First-principles data

solid Ga2(C2H4S2)2(Me)2 (C2H4S2 has SMILES [S-]CC[S-]), molecular crystal, space group P-1, 1 formula unit per primitive cell | rev-vdW-DF2 | average Ga–S bond length 2.357 Å | average Ga–C bond length 1.958 Å | min. intermol. S-H dist. 2.85 Å | min. intermol. C-H dist. 2.96 Å | closest intermolecular H···H contact 2.40 Å | min. intermol. Ga-S dist. 4.23 Å